We ran PBE0-D3(BJ) on the gas-phase reaction Ru(CO)4(thf) → Ru(CO)4 + THF (thf: tetrahydrofuran) and found that its Ru-O bond length to the leaving ligand in the reactant is 2.191 Å, its Σ(Wiberg-Mayer bond orders) to the leaving ligand is 0.22, its k_rel (relaxed force constant) of the bond undergoing dissociation is 119 N/m, its q_Bader(leaving ligand) in the reactant is 0.09 e and its electronic bond dissociation energy without fragment relaxation is 133 kJ mol⁻¹.